Calculated properties

We ran RPBE at r2SCAN's lattice on an oxygen–indium defect pair (O_{i}–In_{Si}) in diamond cubic Si [Fd-3m] (Cs geometry, charge q = 0) and found that its O–Si separation averaged over 2 neighbours of the defect's oxygen atom (64-site supercell, single-k-point sampling) is 1.651 Å.